r2SCAN+D3(BJ) run on Mo1 Re1 S2 Te2 (space group Cm, no. 8), [001]–[010] shear strain: +3.6% finished: average nearest-neighbour interatomic distance = 2.482 angstrom, shortest Mo–neighbor distance in the first coordination shell = 2.397 angstrom, distance from molybdenum to the furthest atom in its first coordination sphere = 2.747 angstrom
PET-OMat-S (machine-learned potential) run on Ca2 Fe1 Ge3 Ir4 (space group P-4m2, no. 115) finished: minimum optical phonon frequency ω_min at the Γ point (imaginary modes negative) = 50.81 cm-1
r2SCAN+D3(BJ) run on H16 Na2 O12 S1 (space group P-1, no. 2), +1.5% isotropic strain within the (001) plane finished: strain energy per atom = 0.564 meV atom⁻¹, direction-averaged in-plane stress σip (positive for tension) = 0.702 GPa
r2SCAN+D3(BJ)-ATM+SOC run on Sc2ZnAl (space group P4/mmm) finished: DOS near EF (about ±0.2 eV) = 0.577 states/eV per atom, mean carrier speed at the Fermi energy = 3.647 10⁵ m/s
r2SCAN run on Cu4 Pb1 S4 Se2 Si1 (space group Cm, no. 8), -3.6% isotropic strain within the (001) plane finished: lattice parameter a = 6.407 angstrom, lattice constant b = 11.17 angstrom, length of lattice vector c = 6.806 angstrom, crystallographic density Dx = 5.504 g/cc, average nearest-neighbour interatomic distance = 2.244 angstrom, shortest S–neighbor distance in the first coordination shell = 2.138 angstrom
r2SCAN+D3(BJ)-ATM run on Ca6 Cl6 O2 S1 (space group P-31m, no. 162) finished: computed band gap = 4.28 eV
HSE03 run on Al3 Ge1 Sc2 Si1 (space group P-1, no. 2) finished: DOS near EF (about ±0.4 eV) = 0.263 states/eV per atom
r2SCAN run on Au6 In5 (space group C2/m, no. 12), ε_[100] = -4.5%, uniaxial finished: computed band gap = 0.00 eV